First-principles data

beta-Ga2O3 (space group C2/m), In on Ga's site next to Li on Ga's site, charge -1, spin 1/2, on the Ga site with 4 O at a mean 1.84 Å and the Ga site with 6 O at a mean 2.00 Å, about C1 symmetry | HSE06 | net spin on all the Ga atoms -0.01 electrons | net spin on all the In atoms 0.00 electrons | net spin on all the Li atoms 0.00 electrons | net spin on all the O atoms 1.02 electrons
gallium(III) nitride (GaN), nearest-neighbor Mg$_{\mathrm{Ga}}$–Mn$_{\mathrm{Ga}}$ pair, q = 0, S = 3/2, approximate Cs symmetry | HSE06 | net spin on all the Ga atoms 0.10 electrons | net spin on all the Mg atoms 0.00 electrons | net spin on all the Mn atoms 3.08 electrons | net spin on all the N atoms -0.18 electrons